{"formula": "PbSnGeTe3", "sg": "Cm", "case": "temperature: 300", "xc": "r2SCAN+rVV10", "lattice thermal conductivity along c at 300 K by the Boltzmann equation in r2SCAN [W/(m K)]": 1.09}
{"formula": "Ru2Te5", "sg": "Pbcn", "xc": "r2SCAN+rVV10", "formation energy [eV/atom]": -0.27}
{"formula": "Ca2ScTaO6", "sg": "P-1", "xc": "r2SCAN", "density [g/cm³]": 5.45, "energy above competing phases [meV/atom]": 46, "cohesive energy [eV/atom]": 6.78}
{"formula": "SrPtTeO6", "sg": "P312", "xc": "r2SCAN", "density [g/cm³]": 6.58, "energy above competing phases [meV/atom]": -58, "cohesive energy [eV/atom]": 4.54}
{"formula": "Ti2NbC2N", "sg": "Immm", "case": "(001) slab", "xc": "r2SCAN", "surface energy [J/m2]": 1.68}
{"formula": "KPt3P", "sg": "P4mm", "xc": "PBEsol", "shear modulus [GPa]": 57, "Young's modulus [GPa]": 152}
{"formula": "MoZn2Al", "sg": "I4/mmm", "xc": "PBEsol", "bulk modulus [GPa]": 145}
{"formula": "CaNiCo2O6", "sg": "Cm", "case": "temperature: 300", "xc": "Boltzmann equation in PET-MAD, on a structure that the potential relaxed and DFT didn't", "mean lattice thermal conductivity at 300 K by the Boltzmann equation in a learned potential [W/(m K)]": 30.83, "lattice thermal conductivity in its best direction at 300 K by the Boltzmann equation in a learned potential [W/(m K)]": 42.36, "lattice thermal conductivity in its worst direction at 300 K by the Boltzmann equation in a learned potential [W/(m K)]": 9.80, "ratio of the best direction's lattice thermal conductivity to the worst's at 300 K by the Boltzmann equation in a learned potential": 4.32, "mean lattice thermal conductivity with one isotope of each element at 300 K by the Boltzmann equation in a learned potential [W/(m K)]": 31.70, "mean width of the phonons, as a share of their frequency, at 300 K by the Boltzmann equation in a learned potential [%]": 0.50}